[DFT (r2SCAN)] a-Ga-Zn-O (cation ratio Ga:Zn = 5:1), Ga atom (bonded to 6 O at 1.89 to 2.11 Å), defect-free, quenched sample 5 (remark: such values missed their lab check; a learned potential made the glass): NQCC C_Q for Ga-71 = 17.7 MHz, EFG asymmetry parameter η = 0.26
[rev-vdW-DF2] Ru(dmbd)(CO)2 adsorbed on Al/Ru-terminated RuAl(110), dmbd: 2,3-dimethylbutadiene (remark: this method missed its lab check): E_f (vs. Ru(s), CH4(g), H2O(g), H2(g)) = 6.33 eV